| compound | system | theory | remark | result |
|---|---|---|---|---|
| amorphous indium gallium zinc oxide with an atomic ratio of In:Ga:Zn = 2:1:2 | Ga atom (bonded to 5 O at 1.87 to 2.01 Å), defect-free, melt-quenched sample 7 | HSE06 on r²SCAN geometries | such values missed their lab check; a learned potential made the glass | ⁷¹Ga C_Q 12.4 MHz |
| amorphous ternary oxide containing indium and gallium in a mole ratio of 1 to 5 | Ga atom (bonded to 4 O; 3.59 Å from the defect) at an O vacancy holding one H (charge +1; as H on metal; the missing O was bonded to 1 In and 2 Ga; nearest metals Ga at 1.7 Å, In at 2.2 Å, Ga at 2.8 Å, Ga at 3.0 Å and Ga at 3.3 Å) | r2SCAN meta-GGA | not checked against measurements; a learned potential made the glass; includes a lasting rearrangement of the glass; without the cell's charged background, about 0.2 eV higher per unit of positive charge; with the core hole its sign may differ | Ga 1s binding energy shift in the initial-state approximation, relative to the Ga mean in the pristine film 0.05 eV; Ga 1s binding energy shift without final-state effects, relative to the same atom in the absence of the defect 0.07 eV |
| amorphous In-Ga-Zn oxide (In:Ga:Zn = 3:2:1) | O atom (bonded to 3 In and 1 Zn at 2.09 to 2.18 Å), defect-free, quenched sample 8 | r2SCAN meta-GGA | such values missed their lab check; a learned potential made the glass | ¹⁷O QCC (C_Q) 2.40 MHz; electric field gradient asymmetry parameter 0.82 |
| amorphous indium gallium zinc oxide with an atomic ratio of In:Ga:Zn = 1:4:1 | O atom (bonded to 1 In and 2 Ga; 2.98 Å from the defect) at interstitial H (charge -1; as a hydroxyl; nearest metals Ga at 2.3 Å, Ga at 2.5 Å, Ga at 2.5 Å, Ga at 2.9 Å and In at 3.3 Å) | r2SCAN meta-GGA | such values missed their lab check; a learned potential made the glass; metals trap two of the electrons, and in HSE06 such forms are almost never as stable as charge +1; includes a lasting rearrangement of the glass | ¹⁷O QCC (C_Q) 4.84 MHz; electric field gradient asymmetry parameter 0.68 |